Crystal	Symmetry	Theory	Volume [Å³ per atom]
rhombohedral Li$_2$MnNi$_4$Ga$_3$ intermetallic	No. 160	DFT-r2SCAN	12.0
tetragonal Ba$_3$As$_2$O	No. 99	r2SCAN+rVV10	30.0
Zr2MoO6	P-1	r2SCAN+rVV10	12.1
NaLuSi2O4(OH)4	C2	r2SCAN+rVV10	9.1
orthorhombic iron vanadium oxide FeV$_2$O$_6$	No. 58	DFT-r2SCAN	10.0
RbICl2	Pa-3	DFT-r2SCAN	36.2
rhombohedral cadmium cobalt technetium oxide CdCoTc$_2$O$_6$	No. 148	r2SCAN+U	11.6
trigonal Nb$_7$C$_3$Te$_8$	No. 164	DFT-PBE	22.5
tetragonal NbCoPt$_2$ intermetallic	No. 139	DFT-r2SCAN	14.8
cubic CaPd$_2$In intermetallic	No. 225	DFT-PBE	19.6
monoclinic CoSbF$_6$	No. 3	r2SCAN+U	11.8
tetragonal manganese platinum nitride Mn$_4$Pt$_4$N	No. 123	DFT-PBE	13.6